Computed values

DFT (r2SCAN) gives Cr2 Hf1 N5 Ti2 (R3m) (remark: doubtful: it includes the strain energy of another functional's geometry) a ΔHf of -1.48 eV per atom.
Measurements on GaP (F-43m) find a shear modulus of 56.5 GPa, a Young's modulus of 140 GPa, a C11 of 140 GPa, a C12 of 62.53 GPa (single crystal, 300 K) and a C44 of 70.47 GPa (single crystal, 300 K). DFT-PBEsol predicts that 3C-gallium phosphide has a Hill shear modulus of 53.22 GPa, a Young's modulus (Voigt–Reuss–Hill average) of 132.0 GPa, an elastic stiffness c11 of 134.4 GPa, an elastic stiffness c12 of 59.62 GPa and an elastic stiffness c44 of 67.39 GPa.